First-principles data

According to GGA-PBEsol, Ar randomly substituted for Ru in AlRu (Pm-3m, No. 221) (2.8 per 100 lattice sites, or 6% of the Ru sites) has a typical dNN(Ar–Ar) of 5.08 Å, a typical dNN(Ar→Ru) of 2.85 Å, a typical dNN(Ar→Al) of 2.70 Å, a typical dNN(Ru–Ru) of 2.94 Å, a typical dNN(Ru→Al) of 2.52 Å and a typical dNN(Al–Al) of 2.86 Å.
According to GGA-PBEsol, Ar randomly substituted for Rh in Rh (Fm-3m, No. 225) (5.8 per 100 lattice sites) has a typical dNN(Ar–Ar) of 3.14 Å, a typical dNN(Ar→Rh) of 2.68 Å and a typical dNN(Rh–Rh) of 2.61 Å.
According to GGA-PBEsol, Ar randomly substituted for Al in Al (Fm-3m, No. 225) (5.8 per 100 lattice sites) (remark: the lattice partly rebuilt itself on relaxing; a cell changed shape, which a film might not allow) has a typical dNN(Ar–Ar) of 3.05 Å, a typical dNN(Ar→Al) of 3.14 Å and a typical dNN(Al–Al) of 2.73 Å.